RPBE on rescaled rev-vdW-DF2 geometries predicts that H migration toward the Si/Ti-terminated (0001) face of Ti5Si3 from just beneath it (2.1 H atoms/nm², from its most stable site 2.15 to 4.3 Å deep to that up to 2.15 Å deep) (remark: not checked against measurements) has an overall barrier (without zero-point energy) of 0.35 eV. transition-state theory on PBEsol with r2SCAN+rVV10's prefactor gives a single Nb atom adsorbed at an A-type, square-microfaceted step of Os(0001) (remark: the same calculation in r2SCAN+rVV10 missed its lab check on barriers) a rate per path of descending the step by a hop (25 °C) of 2.6e-06 s⁻¹, a rate per path of descending the step by a hop (100 °C) of 0.011 s⁻¹, a rate per path of descending the step by a hop (250 °C) of 150 s⁻¹ and a rate per path of descending the step by a hop (400 °C) of 30000 s⁻¹. PBEsol ΔSCF on r2SCAN+rVV10 geometries gives a Cl atom (bonded to Ti of the surface) of reacted SiMe2Cl2 (split into C2H6ClSi (on Ti) and Cl (on Ti)) on clean TiN(100) surface (coverage 0.86 per nm²) (remark: not checked against measurements; other products may be lower) a core-level Cl 2p3/2 binding-energy shift (relative to Cl bonded to Si in gaseous SiMe2Cl2, after adding the adsorbate-free surface's work function) of -4.88 eV. r²SCAN predicts that Ir incorporated on the In sublattice in bixbyite indium sesquioxide (Ia-3) (on the In site with 6 O neighbours at a mean 2.18 Å, net spin 3 μB at charge +3 and 2 μB at charge +2) (remark: one charge would lose its carrier to a band; the host also self-traps holes; such barriers missed their lab check, and real ones can be far lower) has a classical capture barrier from the configuration-coordinate curves (hole capture at charge +2) of 0.15 eV and a Marcus capture barrier (hole capture at charge +2) of 0.15 eV.